Calculated properties

With LDA, we obtain for a (100)-oriented film of MoPt (~11 Å slab cut parallel to {0001} of the hexagonal parent structure, with Co occupying the outermost Mo sites) a net moment of 0.4 μB per atom.

With r²SCAN, we obtain for a neutral tantalum self-interstitial (Ta(i)) in orthorhombic ditantalum pentoxide (Ta2O5) (Cmmm, no. 65) (28 atoms/cell) a largest shift of a host atom of 1.317 Å.

Calculations on AuInSn (R-3m) with PBE+D3(BJ) yield a calculated band gap of 0.0 eV.

With SCAN, we obtain for trigonal SnGe6C (P3m1, no. 156) a density of states within about 0.4 eV of the Fermi level of 0.064 states/eV per atom.

With HSE, we obtain for a neutral vacant nitrogen site (VN) (next to 2 B) in monoclinic Al2B3N4P (Cm, no. 8) (30 atoms/cell) a calculated gap between filled and empty levels of 0.000 eV.

With r²SCAN, we obtain for the (100) surface of TiTaGe2Si2 (C2) (6.4 Å film) a density of states within about 0.2 eV of the Fermi level of 0.484 states/eV per atom.

Calculations on monoclinic VCo2NiSi2 (P21/m, no. 11) with GGA-PBEsol yield a volume of 11 Å³ per atom.

With MACE-MPA-0 (machine-learned potential), we obtain for the (001) face of high-temperature clinoenstatite (magnesium metasilicate) (C2/c, no. 15) (7.4 Å thick) a surface energy of 1.2 J/m².